First-principles data

* hexagonal ZrSb (P6_3/mmc): DFT (r2SCAN) formation energy -0.80 eV per atom
* β-(In0.125Ga0.875)2O3/β-Ga2O3, strained to β-Ga2O3 (010): a dielectric-dependent hybrid + spin-orbit coupling electron barrier from the first layer into the second 0.237 eV, theoretical first layer's gap 4.85 eV, theoretical second layer's gap 5.04 eV
* BiGaGe10O24 (Cmm2): an estimate of the branch point (r2SCAN) height of the branch point above the valence-band top 2.42 eV
* Fm-3m Ag(110) on Pnma MoO3(100): r2SCAN+rVV10 shortest distance across 2.17 Å, interface dipole -2.42 eV
* orthorhombic Ag3Sn(100) deposited on cubic HoTl(111): r2SCAN+rVV10 work of separation 1.78 J/m², shortest distance across 2.84 Å, contact potential 1.62 eV
* orthorhombic YF3(010) on a pyrochlore La2Zr2O7(110) substrate: r2SCAN+rVV10 with HSE06 band edges valence offset (film less substrate) -3.22 eV, conduction offset (film less substrate) 1.55 eV
* rhombohedral CdCl2(0001) on a cubic PbTe(100) substrate: r2SCAN+rVV10 with HSE06 band edges valence offset (film less substrate) -4.15 eV, conduction offset (film less substrate) 0.326 eV
* cubic TiC(100) deposited on cubic Li3Sb(110), coincidence cell 2: r2SCAN+rVV10 shortest distance across 2.09 Å, interface dipole 1.08 eV
* tetragonal HfSi (I4_1/amd): DFT (r2SCAN) energy given off on taking up solid Al 0.02 eV per Al atom, mass that the first step takes up as Al 39.2 %
* orthorhombic Ni3Be2ZnGe (Cmcm): a learned potential, on a structure that the potential relaxed and DFT didn't volume by a learned potential, on a structure that it relaxed and DFT didn't 10.80 Å³ per atom, formation energy by a learned potential, on a structure that it relaxed and DFT didn't -0.315 eV per atom, energy above rivals by a learned potential, on a structure that it relaxed and DFT didn't 56 meV per atom
* Mo(110)/MgGa2O4(001) interface: r2SCAN+rVV10 (remark: this method failed a lab check: a work of adhesion's change between two substrates) work of separation 1.36 J/m², work of adhesion (at most twice the metal's surface energy) 1.36 J/m², contact angle 127 degrees
* orthorhombic MoO3(100) deposited on hexagonal GaN(11-20): r2SCAN+rVV10 work of separation 0.946 J/m², shortest distance across 1.96 Å, interface dipole 1.02 eV
* orthorhombic PbZrO3(011) on a tetragonal PtS(110) substrate: r2SCAN+rVV10 with HSE06 band edges valence offset (film less substrate) -1.35 eV, conduction offset (film less substrate) 0.622 eV
* C15 YPt2(100) deposited on cubic BeS(100): r2SCAN+rVV10 (remark: this method failed a lab check: work of separation) work of separation 2.08 J/m²
* tetragonal CoB (I4_1/amd): DFT (r2SCAN) theoretical band gap 0.00 eV; vs observed: CoB (Pnma): band gap = 0 eV (a metal, no gap)
* Fm-3m SrF2(110) on Pm-3m KMnF3(110): r2SCAN+rVV10 with HSE06 band edges valence offset (film less substrate) -2.67 eV, conduction offset (film less substrate) 1.32 eV